DFT results

revPBE+D3 predicts that B₄C in Cm (remark: in the model cell's axes, which needn't be the real crystal's) has a second-order elastic constant C11 of 506 GPa, a second-order elastic constant C12 of 103 GPa, a second-order elastic constant C13 of 91.4 GPa, a second-order elastic constant C33 of 569 GPa, a second-order elastic constant C44 of 203 GPa and a second-order elastic constant C66 of 192 GPa.
r2SCAN gives C15 ZrCr2 in Fd-3m (remark: in the listed cell's axes, as a mean over any domains of the calculated I4_1/amd structure) a second-order elastic constant C11 of 153 GPa, a second-order elastic constant C12 of 46.8 GPa, a second-order elastic constant C13 of 46.8 GPa, a second-order elastic constant C33 of 153 GPa, a second-order elastic constant C44 of 49.2 GPa and a second-order elastic constant C66 of 49.2 GPa.